Simulation summary

[TASK] In vacancy near the Al2O3/InP(001) interface with In termination, at 6.5 Å into InP off interface 1, the cation-terminated InP (001) upper face bordering Al2O3, with bonds to 4 P (remark: one site in one model; a metastable level in HSE06; the defect moves or rebonds away from this site; not converged with the cell's size; the same calculation in HSE06 missed its lab check): (+1/0) charge transition level above the VBM of InP = 0.97 eV